DFT results

Task: estimate the PBE0-D3(BJ)//ωB97X-D3(BJ) result for the gas-phase dissociation B(allyl)Cl2 → B(allyl)Cl + Cl (remark: not checked against measurements).
Answer: bond strength (BDE, 0 K) 4.33 eV

Task: estimate the B2GP-PLYP-D3(BJ)//ωB97X-D3(BJ) result for the gas-phase dissociation CF3OCHF2 → CF3OCHF + F (parent molecule: difluoromethyl trifluoromethyl ether) (remark: not checked against measurements).
Answer: bond strength (BDE, 0 K) 5.16 eV